We ran DFT (PBEsol) on a (100) slab of MgYAl4 (Immm) (11.2 Å film) and found that its work function φ is 4.05 eV. When a Bi_{Mo} center in wolframite-type NiMoO4 (P2/c) (1 in 8) is calculated with r2SCAN+rVV10 (remark: not the ground state), the total spin magnetic moment of the cell is 15 μB and the largest on-site spin moment is 1.627 μB. When Sb substituting for Si in BaZn2Si2O7 (Cmcm) (1 in 4) is calculated with hybrid DFT (HSE06), the calculated maximum gap around the Fermi energy is 2.081 eV, the calculated ε(lowest unoccupied) − ε(highest occupied) is 1.492 eV, the total spin magnetic moment of the cell is 1 μB and the largest on-site spin moment is 0.212 μB. We ran optB88-vdW on a (110) slab of CoNiCu (P4mm) (6.9 Å film) (remark: doubtful: it includes the strain energy of another functional's geometry) and found that its E_surf is 2.51 J/m2. When a Cu_{Ga} center in Co3GaAl2 (P4/mmm) (1 in 4) is calculated with hybrid DFT (HSE06), the electronic density of states near the Fermi level (within about 0.4 eV) is 0.155 states/eV per atom. We ran DFT (r2SCAN) on a neutral V_{Tl} center in RbTlS (C2/m) (36-atom cell, from the pure elements) and found that its energy of formation is 1.43 eV. When a (10-10) slab of Y3NiCu2Al3 (P-62m) (18.0 Å film) is calculated with HSEsol, the work function φ is 2.97 eV. When a Ta_{Hf} center in HfPd4Al3 (R-3m) (1 in 4) is calculated with BEEF-vdW, the electronic density of states near the Fermi level (within about 0.4 eV) is 0.486 states/eV per atom.